{"formula": "tetragonal Ge1 Nb1 Ru2", "sg": "No. 139", "xc": "r2SCAN meta-GGA", "absorptive part ε2 of the interband dielectric function averaged from 800 to 2500 nm": 10}
{"formula": "orthorhombic Ca2 P1 Pd6 Si1", "sg": "No. 59", "xc": "r2SCAN meta-GGA", "absorptive part ε2 of the interband dielectric function averaged from 800 to 2500 nm": 26}
{"formula": "orthorhombic Co2 Ir1", "sg": "No. 63", "xc": "r2SCAN meta-GGA", "absorptive part ε2 of the interband dielectric function averaged from 800 to 2500 nm": 45}
{"formula": "tetragonal Mg1 Pd7 Se2", "sg": "No. 139", "xc": "r2SCAN meta-GGA", "absorptive part ε2 of the interband dielectric function averaged from 800 to 2500 nm": 36}